Calculated properties

compound & space group & system & functional & remark & result \\
\hline
NH₃* dissociation to NH₂* + H* on C₂H₅/Ru(0001) with 3.9 C₂H₅ species/nm² & - & 1.02 nm² cell & r2SCAN+rVV10//rev-vdW-DF2 & the same calculation in rev-vdW-DF2 missed its lab check on clean surfaces' barriers & activation energy from the adsorbed reactant 1.37 eV; reverse activation barrier from the separately adsorbed products 1.69 eV; transition-state level on the energy profile, with the gas-phase reactant as zero 0.55 eV; transition-state energy relative to that on the clean surface, both referenced to the gas phase 0.61 eV \\
Al(C2H5)3 adsorbed on Al/Cu-terminated θ-CuAl2(101) & - & - & detailed balance with unit sticking on rev-vdW-DF2 & this method missed its lab check on binding energies; some starts fell apart, so it may be short-lived & common logarithm of the desorption rate coefficient k_des in s⁻¹ at 200 °C 6.1; common logarithm of the desorption rate coefficient k_des in s⁻¹ at 300 °C 8.1; common logarithm of the desorption rate coefficient k_des in s⁻¹ at 400 °C 9.5 \\
CH₃C(CH)O(ads) → CH₃C(C)O(ads) + H(ads) on the Pt(111) surface & - & - & optB88-vdW//rev-vdW-DF2 & the same calculation in rev-vdW-DF2 missed its lab check & activation energy from the adsorbed reactant 0.82 eV \\
SiO₂/4H-SiC(112̄0) & - & O atom (bonded to 1 H at 0.98 Å and 1 Si at 1.64 Å with an angle of 112°; bonded to the added H; 1.5 Å into the amorphous SiO2 from the interface) at an O vacancy with added H (charge -1; 0.8 Å into the amorphous SiO2 from the interface) in a stack & HSE06 ΔSCF & atoms' shifts narrowly missed their lab check; one small model of the interface; its carriers may lie in a trap of the stack's own; the passivant doesn't stay bonded at the defect & ΔEB(O 1s) referenced to the average line position inside the a-SiO₂ layer without the defect -2.20 eV \\
fluorinated bixbyite Y2O3(111), with 3.1 bridging F per nm² & - & C atom (in C3H9Si; bonded to 3 H and Si; C-Si 1.87 Å; one of 2 alike) of reacted SiMe3Cl (split into C3H9Si (on O) and Cl (on Y)), coverage 0.52 per nm² & r2SCAN ΔSCF on r2SCAN+rVV10 geometries & its lab check passed, but had no case like this; other products may be lower & BE(C 1s) relative to E_vac of the surface prior to adsorption (single-line experimental calibration) 289.40 eV \\
monoclinic hafnia & P2₁/c & complex of tungsten incorporated on the hafnium sublattice and magnesium incorporated on the hafnium sublattice (W_Hf–Mg_Hf), charge -1, spin 1/2, about C1 symmetry, nucleus: O with 1 W at 1.86 Å, 1 Hf at 2.09 Å and 1 Mg at 2.30 Å, 1.86 Å from the atom with the most spin & r2SCAN on HSE06 geometries & - & nuclear quadrupole coupling constant of ¹⁷O -2.47 MHz; net spin within the atom's Voronoi cell 0.027 electrons \\
a-Al₂O₃ on a-In₃GaZn₂O₈ & - & O vacancy (charge +2; 2.1 Å into the amorphous Al2O3 from the interface; nearest its centre are Al at 2.2 Å, O at 2.4 Å and O at 2.5 Å) in a stack & PBEsol on HSE06 geometries & atoms' shifts narrowly missed their lab check; one small model of the interface; includes a wider rearrangement of the stack; atoms move off their sites & change in initial-state Al 2p binding energy caused by the defect at one atom 2.2 Å from its centre 1.42 eV; change in initial-state O 1s binding energy caused by the defect at one atom 2.4 Å from its centre 0.66 eV; change in initial-state O 1s binding energy caused by the defect at one atom 2.5 Å from its centre 0.45 eV; defect-induced initial-state O 1s binding-energy shift for one atom 2.6 Å from the defect center (lower-valued of 2 site types at that distance) 0.40 eV; change in O 1s binding energy on introducing the defect (initial-state model, single atom, higher in value of 2 kinds of site 2.6 Å from the defect centre) 1.21 eV; change in initial-state Al 2p binding energy caused by the defect at one atom 2.7 Å from its centre 0.28 eV \\
amorphous In-Ga oxide (In:Ga = 1:5) & - & O atom (bonded to 3 Ga; 2.44 Å from the defect) at an O vacancy with one H 2.2 Å away (charge -1; as H on metal; the missing O was bonded to 3 Ga; the metals nearest to the vacant site are Ga at 1.5 Å, Ga at 1.6 Å, Ga at 2.2 Å, In at 3.2 Å and Ga at 3.4 Å) & HSE06 on r2SCAN geometries & such values missed their lab check; a learned potential made the glass; metals trap two of the electrons, and in HSE06 such forms are almost never as stable as charge +1 & electric quadrupole coupling constant C_Q of the O-17 nucleus 6.92 MHz \\
the reaction CH3C* → CH3* + C* on Mo/Si-terminated tetragonal MoSi2(110) & - & - & r2SCAN+rVV10//rev-vdW-DF2 & not checked against measurements & ΔEr (each adsorbed species calculated separately) 0.83 eV \\
amorphous In-Ga oxide (In:Ga = 1:1) & - & O atom (bonded to 3 In and 1 Ga; 3.32 Å from the defect) at an O vacancy holding one H (charge -1; as H on metal; the missing O was bonded to 1 In and 2 Ga; nearest metals Ga at 1.7 Å, In at 2.0 Å, Ga at 3.0 Å, Ga at 3.5 Å and Ga at 3.5 Å) & HSE06 on r2SCAN geometries & such values missed their lab check; a learned potential made the glass; it may ionize in a larger cell; metals trap two of the electrons, and in HSE06 such forms are almost never as stable as charge +1; includes a lasting rearrangement of the glass & electric quadrupole coupling constant C_Q of the O-17 nucleus 2.93 MHz \\
ZnF₂(110) with an extra ZnF₂ formula unit & - & reaction Zn* + PMe3(g) → Zn(PMe3)* at the added Zn atom (originally bonded to 5 F), 1.65 nm² cell & ωB97M-V//r2SCAN+rVV10 & not checked against measurements; a state may be metastable & ΔE_uptake of the ligand -1.88 eV \\
near-interface Si_Ga in an a-SiO₂/a-InGaZnO₄ stack & - & 6.2 Å into the amorphous InGaZnO4 from interface 2, at a site bonded to 5 O & TASK & one site in one model; shallow levels aren't counted & Fermi-level-independent charge state in the band gap of amorphous InGaZnO₄ 1 e \\
the reaction Zr(cyclo[CCHCHCHCH])(CH3)2(Cp)* → Zr(CH3)2(Cp)* + cyclo[CCHCHCHCH]* on Al-terminated D023-ZrAl3(110) & - & - & r2SCAN+rVV10//rev-vdW-DF2 & this method puts whole depositions too far uphill & ΔEr (each adsorbed species calculated separately) -0.12 eV \\
dissociation of adsorbed O₂ into 2 adsorbed O on Rh(211) precovered with 1.7 MeCp per nm² & - & 1.78 nm² cell & harmonic transition-state theory on r2SCAN+rVV10//rev-vdW-DF2 & the same calculation in rev-vdW-DF2 missed its lab check on clean surfaces' barriers; the layer rearranges into a lower form than its reference; it may split as it lands; the layer has a lower arrangement that the search missed; counts from the reactant's rearranged layer; the top may be too high, as its layer is in a higher form than the reactant's; the slab's lower magnetic state isn't used & log10 of the forward rate coefficient in s⁻¹ at 200 °C 10.3; log10 of the forward rate coefficient in s⁻¹ at 300 °C 10.8; log10 of the forward rate coefficient in s⁻¹ at 400 °C 11.1 \\
carbon on the oxygen site with added hydrogen near the interface of a-Al₂O₃ on a-InGaZnO₄ & - & 2.8 Å into the amorphous InGaZnO4 from interface 1 & HISS & one site in one model; the glass itself may hold the carrier; the passivant doesn't stay bonded at the defect; includes a wider rearrangement of the stack; an unsure charge correction; its depth differs with its charge; the same calculation in HSE06 missed its lab check & (+7/+3) charge transition level above the VBM of amorphous InGaZnO₄ 3.55 eV \\
the gas-phase dissociative electron attachment e⁻ + Rh(dmae) → Rh + dmae⁻ & - & dmae: 2-dimethylaminoethoxo & CCSD(T)//ωB97X-D3(BJ) & not checked against measurements; a ground state's spin is unsure; an atom's spin-orbit lowering may be too small & thermodynamic threshold energy at 0 K 1.64 eV \\